DFT results

| Crystal | Symmetry | Case | Theory | Result | measured |
|---|---|---|---|---|---|
| alpha-K₃NiO₂ | - | substitutional Co on the Ni site (Co_Ni), on 1 of 4 sublattice sites | HSE06 | calculated largest energy gap near the Fermi level 2.643 eV; calculated E_gap (HOMO-LUMO) 2.643 eV; cell spin magnetic moment 5 Bohr magnetons; maximum local spin moment 1.867 Bohr magnetons | - |
| Al3 Ga2 In1 P6 | #115 | - | LDA | calculated largest energy gap near the Fermi level 1.441 eV; calculated E_gap (HOMO-LUMO) 1.441 eV | - |
| CZSiS | #31 | substitutional Ga on the Cu site (Ga_Cu), on 1 of 8 sublattice sites | HSE06 | calculated largest energy gap near the Fermi level 2.124 eV; calculated E_gap (HOMO-LUMO) 2.124 eV | undoped Cu2ZnSiS4 (wurtz-stannite, Pmn21): band gap 2.97 eV (300 K, indirect) |
| F4 H1 Li5 | #166 | - | HSE06 | calculated largest energy gap near the Fermi level 6.518 eV; calculated E_gap (HOMO-LUMO) 6.518 eV | - |